DFT results

Formula & Space group & Case & Method & Remark & Result \\
\hline
CsYHgSe3 & Cmcm, orthorhombic & - & HSEsol & without LO-TO splitting & top zone-centre optical mode 211 cm^-1 \\
MnCoAl2 & I4/mmm, tetragonal & - & phonons alone in PBEsol, with the spins held in order, at 300 K & - & intrinsic (phonon-limited) resistivity ρ at 300 K 34.95 μΩ-cm; electronic mean free path ℓ (300 K, phonon scattering only) 5.1 nm \\
Ca2BiF & P4/nmm, tetragonal & temperature: 300 & self-consistent phonons (a learned potential corrected by r2SCAN, on DFT's structure as the potential relaxed it when warm) & - & SCPH lowest static phonon frequency of the superlattice at 300 K with an interatomic potential corrected to the r2SCAN level -35 cm^-1; static frequency of the softest cell-doubling mode at 300 K (SCPH, r2SCAN-corrected potential) -35 cm^-1; static frequency of the lowest Γ-point optical phonon at 300 K from SCPH with an r2SCAN-corrected potential 13 cm^-1; static frequency of the lowest zone-center optical phonon, if polar, at 300 K (SCPH, r2SCAN-corrected potential) 13 cm^-1; anharmonicity score σ^A at 300 K from SCPH using an r2SCAN-corrected MLIP 0.459; mean atomic volume at 300 K by SCPH with an r²SCAN-corrected machine-learned force field 26.75 A^3/atom \\
In3AsS2 & Pmn21, orthorhombic & - & r2SCAN+rVV10 & - & bulk modulus K 32 GPa \\